First-principles data

| Compound | System | Method | Remark | avg. Ru-O bond length, deposit–substrate [Å] |
|---|---|---|---|---|
| hcp Ru(10-10) with 7.6 O atoms per nm², deposited at random and annealed | mean of 2 samples, cut with its top layer 0.78 Å above the next, 92 Å² surface cell | r²SCAN | the samples are probably one ordered structure | 2.03 |